Task: estimate the rev-vdW-DF2 result for the band of the N-H stretch of hydrogen-bonded NH bonded to Hf and Si (one mode per cell) at the reacting site after the step N-H* + Hf(MeCp)2Me(OMe) → N-Hf(MeCp)2(OMe)* + CH4 on NH2/NH-terminated β-Si3N4(0001) (6.0 NH2 nm⁻², 6.0 NH nm⁻²) (cell area 1.5 nm²) (remark: such values missed their lab check in r2SCAN+rVV10; the product may have lower forms).
Answer: harmonic wavenumber 3200 cm-1

Q: What does DFT (PBEsol) give for the band of the skeletal bend at N bonded to two C and Hf (mixed with the skeletal bend at Hf bonded to two N and two O; 2 modes per cell) at the reacting site after the step O-H* + O-Hf(NEtMe)3* → (O)2Hf(NEtMe)2* + HNEtMe (earlier: Hf(NEtMe)4 binds at O-H and loses NEtMe as HNEtMe) on amorphous SiO2 with 4.1 OH per nm² (1.5 nm² cell) (remark: such values missed their lab check in r2SCAN+rVV10; one small patch, and a learned potential made the glass; the product may have lower forms)?
A: The harmonic wavenumber (intensity-weighted mean) is 403 cm-1.

Task: estimate the DFT (PBEsol) result for the band of the rock of CH3 bonded to N (the 4th highest in wavenumber of 4 such; one mode per cell) at the reacting site after the step SiMe3(NMe2) → SiMe3* + NMe2* on bare AlN(10-10) (cell area 0.9 nm²) (remark: the product may have lower forms).
Answer: harmonic wavenumber 1020 cm-1

Q: What does PBEsol at r2SCAN's lattice give for a defect pair of a sodium substitutional on magnesium and a nitrogen substitutional on oxygen in periclase (MgO) (charge +3, C1 symmetry, local vibrational mode: the 2nd highest of 3, an asymmetric O-N-O stretch) (remark: its lab check passed, but had no case like this)?
A: The harmonic wavenumber is 847 cm-1.

Q: What does r2SCAN+rVV10 give for the band of the Ge-Si stretch of SiH3 bonded to Ge (2 modes per cell) at the reacting site after the step Si2H6(g) → SiH3* + SiH3* (at neighbouring atoms of two dimers in one row (bare Ge and bare Ge)) on otherwise H-covered Si(001)-2×1 (2.4 nm² cell) (remark: the product may have lower forms)?
A: The harmonic wavenumber (intensity-weighted mean) is 349 cm-1 and the harmonic wavenumber with D in place of H is 337 cm-1.

Task: estimate the ωB97X-D3(BJ) result for gaseous GeI2 (name: diiodogermylene).
Answer: harmonic wavenumber (mode 1 of 3 in ascending order) 80 cm-1, harmonic wavenumber (mode 2 of 3 in ascending order) 256 cm-1 and harmonic wavenumber (mode 3 of 3 in ascending order) 258 cm-1

Q: What does ωB97X-D3(BJ) give for gaseous MoHF2⁻ (quintet, anion of: difluorohydridomolybdenum)?
A: The harmonic wavenumber (mode 1 of 6 in ascending order) is 99 cm-1, the harmonic wavenumber (mode 2 of 6 in ascending order) is 212 cm-1, the harmonic wavenumber (mode 3 of 6 in ascending order) is 280 cm-1, the harmonic wavenumber (mode 4 of 6 in ascending order) is 467 cm-1, the harmonic wavenumber (mode 5 of 6 in ascending order) is 489 cm-1 and the harmonic wavenumber (mode 6 of 6 in ascending order) is 1692 cm-1.

Q: What does ωB97X-D3(BJ) give for gaseous PbF2⁻ (doublet, anion of: lead difluoride)?
A: The harmonic wavenumber (mode 1 of 3 in ascending order) is 138 cm-1, the harmonic wavenumber (mode 2 of 3 in ascending order) is 408 cm-1 and the harmonic wavenumber (mode 3 of 3 in ascending order) is 428 cm-1.

Q: What does ωB97X-D3(BJ) give for gaseous PbOCl2 (name: dichlorooxolead)?
A: The harmonic wavenumber (mode 1 of 6 in ascending order) is 94 cm-1, the harmonic wavenumber (mode 2 of 6 in ascending order) is 107 cm-1, the harmonic wavenumber (mode 3 of 6 in ascending order) is 116 cm-1, the harmonic wavenumber (mode 4 of 6 in ascending order) is 351 cm-1, the harmonic wavenumber (mode 5 of 6 in ascending order) is 365 cm-1 and the harmonic wavenumber (mode 6 of 6 in ascending order) is 741 cm-1.

Q: What does PBEsol at r2SCAN's lattice give for Mg on Zn's site next to interstitial H in InGaZnO4 (space group P2/m) (Ga and Zn ordered in rows, charge +1, C1 symmetry, local vibrational mode: the 2nd highest of 3, a bend or wag of H across its bond to O)?
A: The harmonic wavenumber is 863 cm-1.

Task: estimate the RPBE at r2SCAN's lattice result for Fe on Ga's site next to interstitial H in wurtzite GaN (space group P63mc) (charge +1, C3v symmetry, local vibrational mode: the 3rd highest of 3, mostly of atoms other than the defect's H, in a phonon gap) (remark: its lab check passed, but had no case like this).
Answer: harmonic wavenumber 469 cm-1

Task: estimate the ωB97X-D3(BJ) result for gaseous ReO(OH) (name: hydroxooxorhenium).
Answer: harmonic wavenumber (mode 1 of 6 in ascending order) 154 cm-1, harmonic wavenumber (mode 2 of 6 in ascending order) 416 cm-1, harmonic wavenumber (mode 3 of 6 in ascending order) 572 cm-1, harmonic wavenumber (mode 4 of 6 in ascending order) 765 cm-1, harmonic wavenumber (mode 5 of 6 in ascending order) 1086 cm-1 and harmonic wavenumber (mode 6 of 6 in ascending order) 3946 cm-1

Q: What does HSE06 at r2SCAN's lattice give for a defect pair of an oxygen interstitial and a hydrogen interstitial in 4H-SiC (4H polytype, charge +1, Cs symmetry, local vibrational mode: the 2nd highest of 7, a bend or wag of H across its bond to C)?
A: The harmonic wavenumber is 1539 cm-1.

Q: What does ωB97X-D3(BJ) give for gaseous VO2 (name: vanadium dioxide)?
A: The harmonic wavenumber (mode 1 of 3 in ascending order) is 285 cm-1, the harmonic wavenumber (mode 2 of 3 in ascending order) is 1036 cm-1 and the harmonic wavenumber (mode 3 of 3 in ascending order) is 1075 cm-1.

Task: estimate the r2SCAN meta-GGA result for a silicon substitutional on gallium in beta-Ga2O3 (charge +1, at a 4-fold site of Ga, Cs symmetry, local vibrational mode: the highest of 4, mainly a stretch of O-Si) (remark: its lab check passed, but had no case like this).
Answer: harmonic wavenumber 891 cm-1, harmonic wavenumber (³⁰Si in place of ²⁸Si at the defect's Si) 881 cm-1 and harmonic wavenumber (¹⁸O in place of ¹⁶O at an O 1.65 Å from the defect's Si) 873 cm-1

Task: estimate the ωB97X-D3(BJ) result for gaseous BOI⁺ (doublet, cation of: iodooxoboron).
Answer: harmonic wavenumber (mode 1 of 4 in ascending order) 238 cm-1, harmonic wavenumber (mode 2 of 4 in ascending order) 282 cm-1, harmonic wavenumber (mode 3 of 4 in ascending order) 424 cm-1 and harmonic wavenumber (mode 4 of 4 in ascending order) 1918 cm-1

Task: estimate the r2SCAN+rVV10 result for the band of the skeletal bend at N bonded to two C and Hf (mixed with the skeletal bend at Hf bonded to three N and O; rock of CH3 bonded to C; 2 modes per cell) at the reacting site after the step O-H* + Hf(NEtMe)4 → O-Hf(NEtMe)3* + HNEtMe on (OH + H)/Ge(100)-(2×1) with one pair on every dimer and all pairs oriented alike along the row (cell area 1.3 nm²) (remark: the product may have lower forms).
Answer: harmonic wavenumber (intensity-weighted mean) 447 cm-1 and harmonic wavenumber with D in place of H 397 cm-1

Task: estimate the PBEsol at r2SCAN's lattice result for a defect pair of a hydrogen interstitial and a hafnium substitutional on aluminum in corundum (Al2O3) (charge -1, C1 but nearly C3 symmetry, local vibrational mode: the 2nd highest of 3).
Answer: harmonic wavenumber 1142 cm-1

Task: estimate the rev-vdW-DF2 result for the band of the Hf-F stretch of F bonded to Hf (mixed with the antisymmetric Hf-O stretch of O bonded to three Hf; one mode per cell) on amorphous HfO2 surface with 6.7 fluorine atoms per square nanometer (cell area 1.2 nm²) (remark: such values missed their lab check in r2SCAN+rVV10; one small patch, and a learned potential made the glass).
Answer: harmonic wavenumber 629 cm-1

Task: estimate the RPBE at r2SCAN's lattice result for a carbon interstitial in monoclinic ZrO2 (space group P2_1/c) (charge +4, C1 symmetry, local vibrational mode: the highest of 4) (remark: its lab check passed, but had no case like this; the structure may be metastable in r2SCAN).
Answer: harmonic wavenumber 1479 cm-1

Q: What does RPBE at r2SCAN's lattice give for a defect pair of a vacant gallium site and a boron substitutional on gallium in zincblende GaAs (space group F-43m) (charge -3, Cs symmetry, local vibrational mode: the 2nd highest of 3)?
A: The harmonic wavenumber (64-site cell, one k-point) is 492 cm-1.

Q: What does r2SCAN meta-GGA give for a defect pair of a hydrogen interstitial and a fluorine substitutional on oxygen in HfSiO4 (space group I4_1/amd) (charge 0, C1 symmetry, local vibrational mode: the highest of 4, mainly a stretch of Si-H)?
A: The harmonic wavenumber is 2357 cm-1, the harmonic wavenumber (96-site cell, one k-point) is 2366 cm-1, the harmonic wavenumber (D in place of the defect's H) is 1695 cm-1 and the harmonic wavenumber (³⁰Si in place of ²⁸Si at a Si 1.45 Å from the defect's H) is 2354 cm-1.

Task: estimate the ωB97X-D3(BJ) result for gaseous In(NH2)⁺ (doublet, cation of: amidoindium).
Answer: harmonic wavenumber (mode 1 of 6 in ascending order) 212 cm-1, harmonic wavenumber (mode 2 of 6 in ascending order) 391 cm-1, harmonic wavenumber (mode 3 of 6 in ascending order) 440 cm-1, harmonic wavenumber (mode 4 of 6 in ascending order) 1543 cm-1, harmonic wavenumber (mode 5 of 6 in ascending order) 3427 cm-1 and harmonic wavenumber (mode 6 of 6 in ascending order) 3517 cm-1

Q: What does ωB97X-D3(BJ) give for gaseous CuI2⁺ (triplet, cation of: copper diiodide) (remark: a ground state's spin is unsure)?
A: The harmonic wavenumber (mode 1 of 4 in ascending order) is 44 cm-1, the harmonic wavenumber (mode 2 of 4 in ascending order) is 45 cm-1, the harmonic wavenumber (mode 3 of 4 in ascending order) is 127 cm-1 and the harmonic wavenumber (mode 4 of 4 in ascending order) is 260 cm-1.

Q: What does HSE06 at r2SCAN's lattice give for a defect pair of an oxygen interstitial and a hydrogen interstitial in zincblende SiGe (space group F-43m) (an ordered alloy, charge +1, C1 symmetry, local vibrational mode: the highest of 5 found about its light atoms, mainly a stretch of O-H) (remark: further local modes may be missing)?
A: The harmonic wavenumber (64-site cell, one k-point) is 3494 cm-1.

Q: What does r2SCAN meta-GGA give for a defect pair of a hydrogen interstitial and a vacant selenium site in sphalerite ZnSe (charge +1, C2v symmetry, local vibrational mode: the highest of 3, an asymmetric Zn-H-Zn stretch) (remark: rough, as the stretch pulls hard on its neighbours)?
A: The harmonic wavenumber is 1150 cm-1, the harmonic wavenumber (64-site cell, one k-point) is 1149 cm-1 and the harmonic wavenumber (D in place of the defect's H) is 815 cm-1.

Q: What does ωB97X-D3(BJ) give for gaseous AsH2⁺ (singlet, cation of: arsenic dihydride)?
A: The harmonic wavenumber (mode 1 of 3 in ascending order) is 1034 cm-1, the harmonic wavenumber (mode 2 of 3 in ascending order) is 2274 cm-1 and the harmonic wavenumber (mode 3 of 3 in ascending order) is 2284 cm-1.

Task: estimate the ωB97X-D3(BJ) result for gaseous SeS2⁺ (doublet, rearranged, cation of: selenium disulfide).
Answer: harmonic wavenumber (mode 1 of 3 in ascending order) 278 cm-1, harmonic wavenumber (mode 2 of 3 in ascending order) 422 cm-1 and harmonic wavenumber (mode 3 of 3 in ascending order) 699 cm-1